Calculated properties

Q: What does PBE0-D3(BJ)//ωB97X-D3(BJ) give for the gas-phase dissociative electron attachment e⁻ + Si(NH2)4 → Si(NH2)3⁻ + NH2 (remark: not checked against measurements)?
A: The thermochemical threshold at 0 K is 4.04 eV.